LAK predicts that GaIn$_{2}$STe$_{2}$ (P4mm) (at 4 GPa) has a R at 589 nm of 36.61 %, a n(589 nm) of 2.949, a k at 589 nm of 1.737, a n(193 nm) of 1.333 and a k at 193 nm of 2.283.
DFT (PBEsol) predicts that intermetallic TiCo$_{5}$Pt$_{4}$ (P4/mmm) (on the lattice of TiCo5Al4) has a R at 589 nm of 63.09 %, a n(589 nm) of 2.982, a k at 589 nm of 4.057, a n(193 nm) of 1.277 and a k at 193 nm of 2.068.
DFT (r2SCAN) gives Au$_{2}$KO$_{4}$P (I$\bar{4}$2m) a R at 589 nm of 14.51 %, a n(589 nm) of 2.182, a k at 589 nm of 0.291, a n(193 nm) of 2.034 and a k at 193 nm of 0.781.
DFT-LDA predicts that Ta4FeP (P4/mcc) (+2.4% biaxial strain in the (001) plane) has a R at 589 nm of 53.99 %, a n(589 nm) of 4.199, a n(193 nm) of 1.927 and a k at 193 nm of 2.333.